Calculated properties

* Ni monomer on Mo(211): transition-state theory on r²SCAN+rVV10 (remark: this method missed its lab check on barriers; the slab's magnetism may be an artefact) rate per path of hopping in the easiest direction (25 °C) 26000 s⁻¹, rate per path of hopping in the easiest direction (100 °C) 1.1e+06 s⁻¹, rate per path of hopping in the easiest direction (250 °C) 8e+07 s⁻¹, rate per path of hopping in the easiest direction (400 °C) 8.6e+08 s⁻¹
* Hf monomer on Rh(100): transition-state theory on PBEsol with r²SCAN+rVV10's prefactor (remark: the same calculation in r2SCAN+rVV10 missed its lab check on barriers) rate per path of hopping in the easiest direction (25 °C) 1.3e-05 s⁻¹, rate per path of hopping in the easiest direction (100 °C) 0.036 s⁻¹, rate per path of hopping in the easiest direction (250 °C) 300 s⁻¹, rate per path of hopping in the easiest direction (400 °C) 45000 s⁻¹